DFT results

monoclinic Y₂Ag₂Se₃S (Cm, No. 8) / HSE06 / average distance d_avg from S to the 5 nearest atoms 2.709 Å / average distance d_avg from Se to the 5 nearest atoms 2.807 Å
FrLuSe2 (R-3m), +1.6% biaxial strain in the (10-10) plane, other dimensions held / PBEsol / static dielectric constant ε_0 14.7